## hydroxylated hexagonal La2O3(0001), with 10.0 OH per nm², reaction Ru(tmm)(CO)3 → Ru(tmm)(CO)2* + CO (Ru(tmm)(CO)3 = tricarbonyl(trimethylenemethane)ruthenium), 1.20 nm² cell
r²SCAN+rVV10 results
remark: this method missed its lab check on barriers; a lower path may exist; includes a rearrangement of the surface; other bonds change too; the slab has a lower form; the surface has many forms, and lower ones may exist
activation barrier (from the adsorbed state): 1.56 eV

## a-SiO2 with 4.1 F/nm², reaction F* + MoOCl4 → MoOFCl4* (bound by one of its O in the place of that F), cell footprint 1.45 nm²
ωB97M-V//r²SCAN+rVV10 results
remark: r2SCAN+rVV10 missed its lab check on barriers; one patch of a glass that a learned potential made; the slab has a lower form
activation barrier (from the adsorbed state): 1.74 eV
transition-state energy (relative to the separated reactants): 0.97 eV

## bare noncrystalline HfO2, reaction Hf(OtBu)4 → Hf(OtBu)3* + OtBu* (Hf(OtBu)4 = tetrakis(tert-butoxo)hafnium), cell footprint 1.19 nm²
rev-vdW-DF2//r²SCAN+rVV10 results
remark: r2SCAN+rVV10 missed its lab check on barriers; crowded by its periodic images; one patch of a glass that a learned potential made
activation barrier (from the adsorbed state): 0.44 eV
transition-state energy (relative to the separated reactants): -2.54 eV

## amorphous Si3N4 with 4.3 F and 4.3 NH per nm², reaction Ru(EtCp)2 → Ru(EtCp)* + EtCp* (opening one of the surface's Si-N bonds; Ru(EtCp)2 = bis(ethylcyclopentadienyl)ruthenium), 1.16 nm² cell
HSE06-D3(BJ)//r²SCAN+rVV10 results
remark: r2SCAN+rVV10 missed its lab check on barriers; crowded by its periodic images; its edge-sharing tetrahedra may be unusually reactive; one patch of a glass that a learned potential made; the slab has a lower form
activation barrier (from the adsorbed state): 2.99 eV

## amorphous WO3 with 4.1 OH per nm² (a model of tungsten's native oxide) on which MoO2Br2 has reacted with a surface O-H* to give O-MoO2Br* and HBr, reaction MoO2Br* + H2 → MoHO2* + HBr, cell footprint 1.46 nm²
optB88-vdW//r²SCAN+rVV10 results
remark: not checked against measurements; one patch of a glass that a learned potential made
activation barrier (from the adsorbed state): 1.14 eV
transition-state energy (relative to the separated reactants): 1.00 eV
reaction energy (from the separated reactants to the adsorbed products): 0.90 eV
reaction energy (from the separated reactants to the separated products): 1.30 eV
desorption energy of the gaseous product: 0.40 eV

## W(110)-(2×1)-O (0.5 ML, threefold hollow sites), reaction Ru(tmm)(CO)3 → Ru(tmm)(CO)2* + CO* (Ru(tmm)(CO)3 = tricarbonyl(trimethylenemethane)ruthenium), cell footprint 1.13 nm²
optB88-vdW//r²SCAN+rVV10 results
remark: r2SCAN+rVV10 missed its lab check on barriers; a bond of the adsorbed molecule is much longer than in the gas; a lower path may exist; a lower, reacted state exists; the saddle may be that of another motion
activation barrier (from the adsorbed state): 0.15 eV

## bare Ge(100), with buckled dimers (p(2×2)), reaction Si2H6 → SiH2(SiH3)* + H*, 1.28 nm² cell
optB88-vdW//r²SCAN+rVV10 results
remark: r2SCAN+rVV10 missed its lab check on barriers; a lower path may exist
activation barrier (from the adsorbed state): 0.65 eV
transition-state energy (relative to the separated reactants): 0.09 eV

## Mo(110)-(2×1)-O (0.5 ML, threefold hollow sites), reaction MoCl5 → MoCl4* + Cl* at a full inhibitor layer of butanethiol (bound by BuSH → C4H9S* + ½ H2; 5.0 per nm²), less one molecule per cell,, cell footprint 1.82 nm²
rev-vdW-DF2//r²SCAN+rVV10 results
remark: not checked against measurements; an unconfirmed saddle; the adsorbed precursor is ionized, so this holds only at about one per cell; the reference layer relaxed to a lower form
activation barrier (from the adsorbed state): 0.29 eV

## Ru(EtCp)(NC4H4)-exposed amorphous TiO2 (4.1 OH·nm⁻²) carrying O-Ru(EtCp)* from reaction with O-H*, with pyrrole released, reaction Ru(EtCp)* + H2 → RuH(EtCp)* + H* (with that H on an atom that held the fragment), cell footprint 1.46 nm²
rev-vdW-DF2//r²SCAN+rVV10 results
remark: not checked against measurements; one patch of a glass that a learned potential made
activation barrier (from the adsorbed state): 1.23 eV
transition-state energy (relative to the separated reactants): 1.04 eV

## bare TiN(100), reaction Mo(CO)6 → Mo(CO)5* + CO* at a full inhibitor layer of 1-hexyne (bound by BuCCH → C6H9* + ½ H2; 5.6 per nm²), 1.78 nm² cell
optB88-vdW//r²SCAN+rVV10 results
remark: not checked against measurements; from a constrained structure, not a true saddle; its electronic state is in doubt; the inhibitors move aside, over an unknown barrier
activation barrier (from the adsorbed state): 4.27 eV

## amorphous Ta2O5 with 4.7 OH per nm², functionalized through O-H* + Ru(cymene)(chd) → O-Ru(cymene)(chd·H)*, chd = cyclohexadiene, reaction Ru(cymene)(chd·H)* + H2 → RuH(cymene)* + chd·H2, cell footprint 1.27 nm²
r²SCAN+rVV10 results
remark: not checked against measurements; a higher saddle may lie on the way; a lower path may exist; one patch of a glass that a learned potential made; other bonds change too; the saddle may be that of another motion; the slab has a lower form
activation barrier (from the adsorbed state): 1.04 eV
transition-state energy (relative to the separated reactants): 0.91 eV
largest barrier from a minimum on the path itself: 1.30 eV

## hydroxylated monoclinic ZrO2(-111), with 4.5 bridging OH per nm², carrying the product of Ru(C6H6)(chd) → Ru(C6H6)* + chd, reaction Ru(C6H6)* + H2 → Ru(H2)* + C6H6 (with the co-reactant's H-H bond parted), cell footprint 1.33 nm²
rev-vdW-DF2//r²SCAN+rVV10 results
remark: not checked against measurements; a lower path may exist
activation barrier (from the adsorbed state): 0.75 eV
transition-state energy (relative to the separated reactants): 0.62 eV